| Formula | Case | Theory | Remark | IR band intensity per simulation cell (electric field along the surface normal) [km/mol] |
|---|---|---|---|---|
| (101)-oriented alpha-cristobalite SiO2 with 4.9 Q3 Si-OH surface sites per nm² | band of the C-O stretch of O bonded to C and Hf (mixed with the Hf-O stretch of O bonded to C and Hf; one mode per cell) at the reacting site after the step O-HfCl3* + tBuOH → O-HfCl2(OtBu)* + HCl (earlier: HfCl4 binds at O-H and loses Cl as HCl), 1.6 nm² cell | GGA-PBEsol | not checked against measurements; the product may have lower forms | 84 |
| clean Si(100)-p(2×2) with buckled dimers | band of the Hf-Cl stretch of Cl bonded to Hf (mixed with the motion of the slab's own bonds; the lower in wavenumber of 2 such; 2 modes per cell) at the reacting site after the step HfCl4 → HfCl3* + Cl*, 1.2 nm² cell | GGA-PBEsol | not checked against measurements; the product may have lower forms; less sure, as it couples to atoms that were held | 1.3 |
| amorphous InGaZnO4 surface carrying 6.9 × 10¹⁴ OH/cm² | band of the Ga-O stretch of OH bonded to Ga (one mode per cell) at the reacting site after the step O-Si(SiCl3)Cl2* + H2O → O-Si(SiCl3)Cl(OH)* + HCl (earlier: Si2Cl6 binds at O-H and loses Cl as HCl; SiCl3 = trichlorosilyl), 1.2 nm² cell | r2SCAN+rVV10 | not checked against measurements; one small patch, and a learned potential made the glass; the product may have lower forms | 71 |
| bare Mo(110) | band of the O-C stretch of CH3 bonded to O (one mode per cell) at the reacting site before the step OMe* → H2C=O* + H* (earlier: OMe is adsorbed alone), 1.1 nm² cell | r2SCAN+rVV10 | not checked against measurements | 48 |
| 4H-SiC(0001), with one OH on each top Si atom | band of the bend of OH bonded to Mo and Si (the lower in wavenumber of 2 such; one mode per cell) at the reacting site after the step O-H* + MoO2Cl2 → O-MoO2Cl* + HCl, 1.0 nm² cell | rev-vdW-DF2 | not checked against measurements; an idealized termination; the product may have lower forms | 19 |
| β-Si3N4(0001) functionalized with NH2 at 6.0/nm² and NH at 6.0/nm² | band of the wag of NH2 bonded to Hf and Si (the lower in wavenumber of 2 such; one mode per cell) at the reacting site after the step N-H* + N-Hf(NH2)3* → (N)2Hf(NH2)2* + NH3 (earlier: HfCl4 binds at N-H and loses Cl as HCl, then NH3 replaces the grafted group's Cl with NH2, releasing HCl (three times)), 1.5 nm² cell | r2SCAN+rVV10 | not checked against measurements; the product may have lower forms; less sure, as it couples to atoms that were held | 26 |
| bare TiO2(110) in the rutile structure | band of the skeletal bend at Ti bonded to six O (mixed with the symmetric Hf-O stretch of O bonded to Hf and two Ti; one mode per cell) at the reacting site after the step HfCl4 → HfCl3* + Cl*, 1.1 nm² cell | r2SCAN+rVV10 | not checked against measurements; the product may have lower forms | 110 |
| hydroxylated monoclinic HfO2(-111) slab carrying 2.3 bridging and 2.3 terminal OH groups per square nanometer | band of the umbrella of CH3 bonded to C (2 modes per cell) at the reacting site after the step O-H* + GaEt3 → O-GaEt2* + C2H6, 1.3 nm² cell | GGA-PBEsol | not checked against measurements; the product may have lower forms | 0.4 |
| hydroxyl-covered (0001) face of alpha-Al2O3 with 15.3 bridged OH groups/nm² | band of the bend of OH bonded to two Al and Ru (mixed with the bend of OH bonded to two Al; the highest in wavenumber of 3 such; one mode per cell) at the reacting site after the step O-H* + RuCp2 → O-Ru(C5H5)* + CpH, 1.4 nm² cell | r2SCAN+rVV10 | not checked against measurements; the product may have lower forms | 17 |
| bare Rh(111) | band of the symmetric C-H stretch of CH3 bonded to C (the higher in wavenumber of 2 such; one mode per cell) at the reacting site after the step ZnEt2 → ZnEt* + Et*, 1.0 nm² cell | rev-vdW-DF2 | not checked against measurements; the product may have lower forms | 0.7 |
| bare Ru(0001) | band of the antisymmetric C-H stretch of CH3 bonded to three Ru (one mode per cell) at the reacting site after the step AlMe2(OiPr) → AlMe(OiPr)* + Me*, 1.0 nm² cell | GGA-PBEsol | not checked against measurements; the product may have lower forms | 0.0 |
| Si0.5Ge0.5(100), with OH on each dimer's Si and H on its Ge, on alternate sides of the row | band of the bend of OH bonded to Si (mixed with the Si-O stretch of OH bonded to Si; 2 modes per cell) at the reacting site after the step O-H* + HfCl4 → O-HfCl3* + HCl, 1.2 nm² cell | rev-vdW-DF2 | not checked against measurements; one random arrangement of the alloy; the product may have lower forms | 70 |